Compound  Space group  Method  Result
Heusler Co₂MnSn (331)  -  r2SCAN  work function 4.28 eV
Rb₂InGe₄As₇  Cm  r2SCAN+rVV10  volume per atom 27.6 Å³/atom